Calculated properties

r²SCAN molecular dynamics predicts that one impact of a neutral 25 eV He atom on clean W(100) (incident along the normal, on a line that passes 1.18 Å from W at the top and 1.79 Å from W at the top, slab at 0 K, depths below the host's highest atom, negative above it) (remark: one trajectory, not a mean) has a projectile–nearest-atom separation at 212.7 fs of 3.47 Å.
r²SCAN molecular dynamics predicts that one impact of a neutral 50 eV Ar atom on H-terminated Si(100)-(2×1) (one H per dimer atom) (incident at 75° from the normal, on a line that passes 1.98 Å from H 1.4 Å above the top and 1.01 Å from H 1.4 Å above the top, slab at 0 K, depths below the host's highest atom, negative above it) (remark: one trajectory, not a mean) has a projectile–nearest-atom separation at 0.8 fs of 3.00 Å, a projectile–nearest-atom separation at 5 fs of 2.56 Å, a projectile–nearest-atom separation at 9.2 fs of 2.24 Å, a projectile–nearest-atom separation at 13.4 fs of 2.10 Å, a projectile–nearest-atom separation at 17.6 fs of 2.16 Å and a projectile–nearest-atom separation at 21.8 fs of 2.42 Å.
r²SCAN molecular dynamics predicts that one impact of a neutral 50 eV Ne atom on fluorinated monoclinic HfO2(-111), with 18.3 F per nm² (incident along the normal, on a line that passes 1.14 Å from F 1.0 Å above the top and 1.30 Å from Hf 0.5 Å below the top, slab at 0 K, depths below the host's highest atom, negative above it) (remark: one trajectory, not a mean) has a projectile–nearest-atom separation at 435 fs of 2.17 Å.
r²SCAN molecular dynamics gives one impact of a neutral 25 eV Ar atom on Cl-exchanged β-Si₃N₄(0001) (6.0 NH₂ and 6.0 NH per nm², 4.0 NH₂→Cl exchanges per nm²) (incident along the normal, aimed at a point 0.1 Å from the highest Si atom, on a line that passes 0.53 Å from H 0.8 Å above the top and 0.93 Å from N at the top, slab at 0 K, depths below the host's highest atom, negative above it) (remark: one trajectory, not a mean) a projectile–nearest-atom separation at 1.2 fs of 2.97 Å, a projectile–nearest-atom separation at 7.1 fs of 2.33 Å, a projectile–nearest-atom separation at 13 fs of 1.75 Å, a projectile–nearest-atom separation at 18.9 fs of 1.49 Å, a projectile–nearest-atom separation at 24.8 fs of 1.92 Å and a projectile–nearest-atom separation at 26.3 fs of 1.89 Å.